LaCaNaF₆ (P3), neutral missing F atom (v_F) (next to 2 Ca, 8 F, 1 La and 1 Na), 27 atoms per supercell by DFT-HSE06 → calculated largest eigenvalue gap in the neighborhood of the Fermi level 6.718 eV, calculated highest occupied to lowest unoccupied eigenvalue gap 1.476 eV, cell spin magnetic moment 1 μB, maximum spin magnetic moment on a single atom 0.083 μB
Al₂Ga₃P₃Sb₂ (Cm), substitutional As impurity at the P site (As_P) (site 2 of 2), substitution level 1/9 by GAM → calculated largest eigenvalue gap in the neighborhood of the Fermi level 0.765 eV, calculated highest occupied to lowest unoccupied eigenvalue gap 0.765 eV
delafossite CuYO₂ (R-3m), substitutional Sb impurity at the Cu site (Sb_Cu), substitution level 1/7 by DFT-HSE06 → calculated largest eigenvalue gap in the neighborhood of the Fermi level 1.277 eV, calculated highest occupied to lowest unoccupied eigenvalue gap 1.212 eV, cell spin magnetic moment 2 μB; vs measured: undoped CuYO2 (phase not stated): optical gap 3.5 eV
K₂CN₂ (C2/m), substitutional Sr impurity at the K site (Sr_K), substitution level 1/14 by DFT-HSE06 (remark: doubtful: the cell isn't fully relaxed) → calculated largest eigenvalue gap in the neighborhood of the Fermi level 3.865 eV, calculated highest occupied to lowest unoccupied eigenvalue gap 0.000 eV
In3AlP2As2 (Amm2), Sn substituting for In (site 2 of 2), 1 in 12 by DFT-HSE06 → calculated largest eigenvalue gap in the neighborhood of the Fermi level 1.028 eV, calculated highest occupied to lowest unoccupied eigenvalue gap 0.000 eV
VBaO₃Cl (Pnma), substitutional I impurity at the Cl site (I_Cl), substitution level 1/8 by DSH → calculated largest eigenvalue gap in the neighborhood of the Fermi level 4.233 eV, calculated highest occupied to lowest unoccupied eigenvalue gap 4.233 eV
CsAg3Se2 (C2/m), Cd substituting for Ag (next to 6 Ag and 3 Se), 1 in 18 by DFT-HSE06 → calculated largest eigenvalue gap in the neighborhood of the Fermi level 0.750 eV, calculated highest occupied to lowest unoccupied eigenvalue gap 0.000 eV
Ag2ClBr (I-42d) by DFT-HSE06 → calculated largest eigenvalue gap in the neighborhood of the Fermi level 2.565 eV, calculated highest occupied to lowest unoccupied eigenvalue gap 2.565 eV
BiBa₂SbO₆ (R-3), substitutional Y impurity at the Ba site (Y_Ba), substitution level 1/8 by DFT-r2SCAN → calculated largest eigenvalue gap in the neighborhood of the Fermi level 2.171 eV, calculated highest occupied to lowest unoccupied eigenvalue gap 0.000 eV
orthorhombic LaYO3 (Pnma) by HISS → calculated largest eigenvalue gap in the neighborhood of the Fermi level 7.189 eV, calculated highest occupied to lowest unoccupied eigenvalue gap 7.189 eV
CdCu₂SiS₄ (Pmn2₁) by DD-RSH-CAM → calculated largest eigenvalue gap in the neighborhood of the Fermi level 3.018 eV, calculated highest occupied to lowest unoccupied eigenvalue gap 3.018 eV; vs measured: band gap 2.45 eV (wurtz-stannite, 300 K, indirect)
fergusonite NbLuO₄ (C2/c), substitutional Ge impurity at the Nb site (Ge_Nb), substitution level 1/4 by DFT-HSE06 → calculated largest eigenvalue gap in the neighborhood of the Fermi level 4.543 eV, calculated highest occupied to lowest unoccupied eigenvalue gap 0.082 eV, cell spin magnetic moment 1 μB, maximum spin magnetic moment on a single atom 0.262 μB